| compound | system | theory | remark | Bader charge of the reacting B atom at the transition state [e] | Bader charge of the reacting H atom at the transition state [e] |
|---|---|---|---|---|---|
| bare cubic TaN(100), distorted | reaction BH3 → BH2* + H* (dissociative adsorption), in-plane supercell area 1.54 nm² | r²SCAN+rVV10 | its electronic state is in doubt; the ideal slab's distortion is peculiar to this cell | 1.55 | -0.42 |